Q: What does r²SCAN+rVV10 give for TlGaI₄ [P2₁/c]?
A: The square root of the per-axis mean-square displacement (MSD) of Tl at 0 K is 0.054 Å, the square root of the per-axis mean-square displacement (MSD) of Ga at 0 K is 0.050 Å and the square root of the per-axis mean-square displacement (MSD) of I at 0 K is 0.053 Å.